Calculated properties

Q: What does HSE06 on r2SCAN geometries give for an O atom (bonded to 4 In; 3.15 Å from the defect) at an O vacancy (charge +2; the missing O was bonded to 3 In; nearest metals In at 2.4 Å, In at 2.6 Å, In at 2.8 Å, In at 2.8 Å and Ga at 2.9 Å) in amorphous In-Ga-O with In:Ga = 3:1 (remark: such values missed their lab check; a learned potential made the glass)?
A: The ¹⁷O quadrupolar coupling constant C_Q is 4.19 MHz.

Task: estimate the r2SCAN with semicore states result for an O atom (bonded to 3 In at 2.03 to 2.12 Å) in amorphous In-Ga-Zn oxide (In:Ga:Zn = 10:1:1) (defect-free, quenched sample 5) (remark: such values missed their lab check; a learned potential made the glass).
Answer: ¹⁷O quadrupolar coupling constant C_Q 4.56 MHz

Q: What does LAK on r2SCAN geometries give for an O atom (bonded to 3 Ga at 1.81 to 1.99 Å) in Ga<sub>2</sub>O<sub>3</sub> (amorphous) (defect-free, quenched sample 7) (remark: such values missed their lab check; a learned potential made the glass)?
A: The ¹⁷O quadrupolar coupling constant C_Q is 4.32 MHz.

Q: What does LAK on r2SCAN geometries give for an O atom (bonded to 3 Ga; 2.98 Å from the defect) at an O vacancy holding one H (charge +1; as H on metal; the missing O was bonded to 3 Ga; nearest metals Ga at 1.8 Å, Ga at 2.0 Å, Ga at 2.1 Å, Ga at 3.1 Å and Ga at 3.6 Å) in amorphous In-Ga-O with In:Ga = 1:5 (remark: such values missed their lab check; a learned potential made the glass)?
A: The ¹⁷O quadrupolar coupling constant C_Q is 4.97 MHz.

Q: What does LAK on r2SCAN geometries give for an O atom (bonded to 1 In, 1 Ga and 2 Zn at 1.91 to 2.22 Å) in amorphous In-Ga-Zn-O (In:Ga:Zn = 3:2:1) (defect-free, quenched sample 4) (remark: such values missed their lab check; a learned potential made the glass)?
A: The ¹⁷O quadrupolar coupling constant C_Q is 3.51 MHz.

Task: estimate the LAK on r2SCAN geometries result for an O atom (bonded to 2 In, 1 Ga and 1 Zn at 1.91 to 2.21 Å) in amorphous In-Ga-Zn-O (In:Ga:Zn = 3:1:1) (defect-free, quenched sample 5) (remark: such values missed their lab check; a learned potential made the glass).
Answer: ¹⁷O quadrupolar coupling constant C_Q 2.85 MHz

Task: estimate the LAK on r2SCAN geometries result for an O atom (bonded to 3 In; to 4 In without the defect; 2.91 Å from the defect) at interstitial H (charge -1; as H on metal; nearest metals In at 1.9 Å, In at 2.0 Å, In at 2.7 Å, In at 2.9 Å and In at 3.5 Å) in amorphous In-Ga-Zn-O (In:Ga:Zn = 4:1:1) (remark: such values missed their lab check; a learned potential made the glass; usually not the lowest form at this charge).
Answer: ¹⁷O quadrupolar coupling constant C_Q 4.03 MHz

Q: What does LAK on r2SCAN geometries give for an O atom (neighbours Ga at 1.84 Å (which has 4 O), Zn at 1.95 Å (4 O), Zn at 1.98 Å (5 O), Zn at 2.29 Å (4 O); 3.01 Å from the defect) at interstitial H (charge -1; as H on metal; nearest metals Zn at 1.6 Å, Zn at 1.7 Å, In at 2.9 Å, In at 2.9 Å and Zn at 3.0 Å) in amorphous In-Ga-Zn oxide (In:Ga:Zn = 1:1:4) (remark: such values missed their lab check; a learned potential made the glass; usually not the lowest form at this charge)?
A: The ¹⁷O quadrupolar coupling constant C_Q is -2.83 MHz and the EFG asymmetry parameter η is 0.55.